Computed values

Ta(CH3)3 adsorbed on the Al-terminated Al3Ta(110) surface by rev-vdW-DF2 -> shortest Ta(adsorbate)–Ta(surface) bond length 2.66 Å, shortest Ta–Al bond length between adsorbate and surface 2.79 Å, shortest C–Al bond length between adsorbate and surface 2.21 Å, length of the longest Ta-C bond within the adsorbed species 2.37 Å